Compound  Space group  Case  Functional  Remark  Result
SrCaPt3Cu  R3m, rhombohedral  -  DFT-HSE06  -  DOS near E_F (about ±0.4 eV) 0.377 states/eV per atom; enthalpy of mixing ΔH_mix from the R-3m end members Ca2Pt3Cu and Sr2Pt3Cu 8.610 meV atom⁻¹
Au9InSb2  P-3m1, trigonal  -  rVV10  doubtful  DOS near E_F (about ±0.4 eV) 0.339 states/eV per atom
TiW2MoSi8  Pmmm, orthorhombic  -  DFT-PBEsol  -  DOS near E_F (about ±0.4 eV) 0.251 states/eV per atom; G_Hill 170.5 GPa; E_VRH 400.7 GPa; Hill-averaged Poisson ratio 0.175; longitudinal wave velocity of the polycrystalline aggregate 7.556 km/s; isotropic aggregate V_S 4.742 km/s
Ba3Lu2O7  I4/mmm, tetragonal  at a pressure of 12 GPa  rev-vdW-DF2  -  DOS near E_F (about ±0.4 eV) 0.711 states/eV per atom